{"formula": "c-BN", "case": "beryllium–carbon defect pair (Be(B)–C(N)), charge -1, spin 1/2, about C3v symmetry, nucleus: N with 3 B at 1.53 Å and 1 Be at 1.63 Å, 2.76 Å from the atom with the most spin, mean of 3 alike", "xc": "HSE06", "net p spin on the atom (in its PAW sphere) [electrons]": 0.016}
{"formula": "bixbyite In2O3", "sg": "Ia-3", "case": "substitutional silver on the indium site (Ag(In)), on the In site with 6 O neighbours at a mean 2.19 Å, net spin 0 μB at charge 0 and 1 μB at charge -1", "xc": "HISS", "remark": "the host also self-traps holes; such barriers missed their lab check, and real ones can be far lower", "classical capture barrier from the configuration-coordinate curves (hole capture at charge -1) [eV]": 0.32, "Marcus capture barrier (hole capture at charge -1) [eV]": 0.19}
{"formula": "Mo3Si", "sg": "Pm-3n", "case": "nitrogen interstitial migration, under 1 bar each of NH3 and H2, as if the solution stayed dilute and no compound formed", "xc": "r²SCAN+rVV10 + harmonic transition-state theory on rescaled r²SCAN geometries and vibrations", "remark": "not checked against measurements", "log10 of the permeability in atoms/(m s) (100 °C)": -25.9, "log10 of the permeability in atoms/(m s) (400 °C)": -3.6, "log10 of the permeability in atoms/(m s) (800 °C)": 6.9}
{"formula": "cubic CaF2", "case": "zinc–vacancy defect pair (Zn(Ca)–Vac(Ca)), in the lowest form on its migration path", "xc": "r2SCAN", "remark": "a rival form or path lies close; an unsure charge correction; not checked against measurements", "relaxation volume (charge -2, Fermi level at the valence band top) [Å³]": 9.8, "relaxation volume (charge -2, Fermi level at the conduction band bottom) [Å³]": -11.7}
{"formula": "Al on the Si site near the interface of Si4O5N2 on Si(001)", "case": "1.5 Å into the amorphous Si4O5N2 from interface 2, at a site bonded to 1 N + 3 O", "xc": "HSE06", "remark": "one site in one model", "net spin moment (charge state -1) [μB]": 0.00, "length of the Al atom's shortest bond, to O (charge state -1) [Å]": 1.704, "intrinsic atomic orbital (IAO) charge of the Al atom (charge state -1) [e]": 1.31}
{"formula": "single In adatom on the Ru(10-10) surface", "xc": "PBEsol", "remark": "the same calculation in r2SCAN+rVV10 missed its lab check on metal adatoms", "adsorption energy from the free atom (negative if bound) [eV]": -4.042}
{"formula": "reaction Mo(cyclo[CCHCHCHCH])(Cp)* → Mo(Cp)* + cyclo[CCHCHCHCH]* on Mo(111)", "xc": "r²SCAN+rVV10//rev-vdW-DF2", "remark": "this method puts whole depositions too far uphill; an adsorbate's ring lies on the surface, and has nearly left its metal", "reaction energy (each species adsorbed separately) [eV]": -0.34}
{"formula": "gaseous PtH(GeH3)Cl2(CO)2", "xc": "ωB97X-D3(BJ)", "dipole moment [D]": 5.00}
{"formula": "Al3InP4", "sg": "P-43m", "case": "interstitial platinum (Pt(i)), an ordered alloy, with the pure elements as reservoirs", "xc": "r²SCAN with HSE06 band edges", "remark": "a lower state may be missing; not checked against measurements", "formation energy with Fermi level in mid gap [eV]": 1.37, "most stable charge with Fermi level in mid gap [e]": 0.00}
{"formula": "clean TiN(100) slab", "case": "N atom (in C3H8N; bonded to 2 C, and to Ti of the surface) of the adsorbed product of the step Zr(NEtMe)4 → Zr(NEtMe)3* + NEtMe*, coverage 0.86 per nm²", "xc": "r²SCAN ΔSCF on r²SCAN+rVV10 geometries", "remark": "not checked against measurements; the product may have lower forms; the hole is probably overscreened in this small cell", "core-level N 1s binding-energy shift (relative to N bonded to 2 C and Zr in gaseous Zr(NEtMe)4, after adding the adsorbate-free surface's work function) [eV]": -2.02, "final-state (screening) part of the N 1s shift (relative to N bonded to 2 C and Zr in gaseous Zr(NEtMe)4, after adding the adsorbate-free surface's work function) [eV]": -1.93}
{"formula": "alpha-Ge", "case": "carbon–hydrogen defect pair (C(Ge)–H(i)), at the measured lattice, charge 0, spin 1/2, about C3v symmetry, nucleus: Ge with 4 Ge at 2.41 to 2.45 Å, 2.41 Å from the atom with the most spin, mean of 3 alike", "xc": "HSE06", "net spin on the atom (in its Voronoi cell) [electrons]": 0.022, "net s spin on the atom (in its PAW sphere) [electrons]": -0.001, "net d spin on the atom (in its PAW sphere) [electrons]": 0.005}
{"formula": "GaP(110) (clean surface)", "case": "reaction GeH4(g) → GeH3* + H* (dissociative adsorption; GeH3 goes to the Ga atom and H to the P atom) at two bonded surface atoms (bare Ga and bare P), 1.25 nm² cell", "xc": "r²SCAN+rVV10", "remark": "charges from the smooth valence density", "Bader charge of the reacting P atom at the transition state [e]": -0.68, "Bader charge of the reacting Ga atom at the transition state [e]": 0.77, "Bader charge of the reacting Ge atom at the transition state [e]": 0.88, "Bader charge of the reacting H atom at the transition state [e]": -0.15}
{"formula": "Zn substituting for Ti at the (131) twin boundary in C54 TiSi2", "case": "one solute atom per 0.73 nm², with a the shortest axis and c the longest", "xc": "RPBE", "remark": "not checked against measurements", "Rice-Wang change in the work of separation per solute atom (negative if embrittling) (solute left where the cleavage finds it) [eV]": -0.51}
{"formula": "unsupported 6-cation-layer (111) slab cleaved from ferroelectric o-ZrO2 (Pca21)", "case": "polar axis c, 1×2 cell, with 2 × (OH⁻ added on the positive face and H⁺ added on the negative face), doped with 2 Y for Zr and 1 O vacancy per 92 Å² cell, dopants in the outermost cation layer at the polarization's positive face", "xc": "PBEsol on r²SCAN+rVV10 geometries", "remark": "not checked against measurements; sensitive to the arrangement of H", "change on doping in the vacuum-level step (polarization's positive face minus polarization's negative face) [eV]": 0.01}
{"formula": "HCOOH* dissociating to COOH* + H* on Rh(111) at 2.5 Me-amd/nm²", "case": "1.57 nm² cell, Me-amd: N,N'-dimethylacetamidinate", "xc": "rev-vdW-DF2", "remark": "this method missed its lab check on clean surfaces' barriers; the barrier may be too high, as the path starts above the reactants' lowest state; any barrier to entering the layer is left out", "energy of the transition state relative to the gas-phase reactant [eV]": -0.48}
{"formula": "(110) facet of α-PdCl2", "case": "reaction Pd* + DME(g) → Pd(DME)* (DME = 1,2-dimethoxyethane) at a top Pd atom (originally bonded to 4 Cl), 1.55 nm² cell", "xc": "r²SCAN+rVV10", "remark": "not checked against measurements; a state may be metastable", "reaction energy of the ligand's uptake [eV]": 0.07}
{"formula": "hydroxylated (0001) surface of hexagonal La2O3 with 10.0 OH groups per square nanometer", "case": "band of the antisymmetric La-O stretch of OH bonded to three La (mixed with the bend of OH bonded to three La; 4 modes per cell), 1.2 nm² cell", "xc": "r²SCAN+rVV10", "remark": "such values missed their lab check in r2SCAN+rVV10; one of several forms of this termination; less sure, as it couples to atoms that were held", "harmonic wavenumber (intensity-weighted mean) [cm-1]": 385, "harmonic wavenumber with D in place of H [cm-1]": 333}
{"formula": "Sn on Zn's site near the interface of amorphous Al2O3 on amorphous InGaZn4O7", "case": "2.7 Å into the amorphous InGaZn4O7 from interface 2, at a site bonded to 4 O", "xc": "HSE06", "remark": "one site in one model; a metastable level; the glass itself may hold the carrier; not converged with the cell's size; this method missed its lab check", "transition level above valence band of amorphous InGaZn4O7 (+1/0) [eV]": 1.52, "transition level below conduction band of amorphous InGaZn4O7 (+1/0) [eV]": 0.95, "transition level above valence band of amorphous Al2O3 (+1/0) [eV]": 1.70, "transition level below conduction band of amorphous Al2O3 (+1/0) [eV]": 3.74}
{"formula": "alpha-Al2O3", "sg": "R-3c", "case": "Ta on Al's site, net spin 1 μB at charge +1 and 2 μB at charge 0", "xc": "r2SCAN", "remark": "such values missed their lab check", "emission width at 0 K (electron capture at charge +1) [eV]": 0.72, "emission width at 0 K (hole capture at charge 0) [eV]": 0.69}
{"formula": "In-Ga-Zn oxide (amorphous, 3:1:1 metal atomic ratio)", "case": "O atom (bonded to 3 In and 1 Ga; 2.58 Å from the defect) at an O vacancy with one H 3.6 Å away (charge -1; as H on metal; the missing O was bonded to 3 In; the metals nearest to the vacant site are Ga at 1.7 Å, In at 1.7 Å, In at 2.3 Å, In at 3.1 Å and In at 3.1 Å)", "xc": "r2SCAN", "remark": "such values missed their lab check; a learned potential made the glass; it may ionize in a larger cell; metals trap two of the electrons, and in HSE06 such forms are almost never as stable as charge +1", "quadrupole coupling C_Q of ¹⁷O [MHz]": 3.80, "field-gradient asymmetry η": 0.79}
{"formula": "gas-phase ligand-exchange TS for RuOF4 + BCl3 → RuOClF3 + BCl2F", "case": "singlet path", "xc": "ωB97X-D3(BJ)", "Ru-F distance (breaking bond) [Å]": 1.94, "Ru-F Mayer bond order (breaking bond)": 0.54, "B-Cl distance (breaking bond) [Å]": 1.84, "B-Cl Mayer bond order (breaking bond)": 0.99, "Ru-Cl distance (forming bond) [Å]": 2.74, "Ru-Cl Mayer bond order (forming bond)": 0.41}
{"formula": "one adsorbed Ta atom on a (0001)-oriented Co substrate compressed by 1.5% along both in-plane directions", "xc": "RPBE", "remark": "not checked against measurements", "hopping diffusion barrier in the easiest direction [eV]": 0.263}
{"formula": "Ru diffusion along the coincidence interface of Mo(001) with TiN(001)", "case": "matched at 8:9 surface cells, rotated by 45°, TiN strained by -0.7% and -0.7%", "xc": "r2SCAN", "remark": "this method missed its lab check; an idealized interface", "migration barrier of the pair of substitutional Ru and a vacancy on Mo sites (along [010]) [eV]": 2.78, "migration barrier of the pair of substitutional Ru and a vacancy on Mo sites (along [-100]) [eV]": 2.78, "migration barrier of the Ru interstitial or interstitialcy (along [010]) [eV]": 1.78, "migration barrier of the Ru interstitial or interstitialcy (along [-100]) [eV]": 1.78}
{"formula": "amorphous gallium-zinc oxide (2:1 Ga:Zn)", "case": "O atom (neighbours Ga at 1.84 Å (which has 4 O), Zn at 1.92 Å (5 O), Zn at 2.02 Å (4 O), Zn at 2.18 Å (4 O)), defect-free, quenched sample 6, 1 eV broadening, energy scale calibrated to ZnO's measured peak", "xc": "r²SCAN with a full core hole", "remark": "not checked against measurements; a learned potential made the glass", "peak cross-section of the O K-edge absorption (1st of 5 peaks) [Mb]": 1.05, "peak cross-section of the O K-edge absorption (2nd of 5 peaks) [Mb]": 0.83, "peak cross-section of the O K-edge absorption (3rd of 5 peaks) [Mb]": 0.82, "peak cross-section of the O K-edge absorption (4th of 5 peaks) [Mb]": 0.57, "peak cross-section of the O K-edge absorption (5th of 5 peaks) [Mb]": 0.40}